First-principles data

With HSE06-D3(BJ) on r2SCAN+rVV10 geometries, we obtain for one H2O molecule on free-standing monolayer h-BN with a pyrene-shaped 16-atom pore (four fused rings) whose 10 edge atoms are each terminated by one H (in its physisorption well on the upper side, the relaxed defect's two sides differing and one being called the upper) a theoretical gap between the filled and empty levels at Γ (in a periodic sheet of 122 atoms) of 5.51 eV. With HSE06-D3(BJ) on r2SCAN+rVV10 geometries, we obtain for atomic carbon (one atom) on freestanding 1L 1H-WSe2 with one vacancy in the top Se sublayer (site reached on approach from above) a theoretical gap between the filled and empty levels at Γ (in a periodic sheet of 80 atoms) of 1.24 eV. With r2SCAN+rVV10, we obtain for one Cl atom on free-standing monolayer h-BN with a six-atom hole (one ring) whose 6 rim atoms each carry one H (where it lands) a theoretical gap between the filled and empty levels at Γ (in a periodic sheet of 72 atoms) of 0.53 eV.